crystal, symmetry, theory, electronic density of states near the Fermi level (within about 0.4 eV) [states/eV per atom]
orthorhombic LiB₄Ge, Pmmm, PBE+D3, 0.261